{"formula": "F⁻-induced V–O bond scission in the V2O5 model cluster VO(OH)2-OVO(OH)2 in water", "case": "3 further explicit waters, etchant at 1 mol/L, a path on which the metal first binds the new group", "xc": "ωB97M-V/SMD//B3LYP-D4", "remark": "this method missed its lab check; includes the metal's uptake of water; the metal may hold too few waters; forms with a further bridge, which can be much lower, were left out", "E_el(intermediate) − E_el(separated reactants) with the bond intact and a new non-H2O ligand on the metal [kJ mol⁻¹]": -101.5}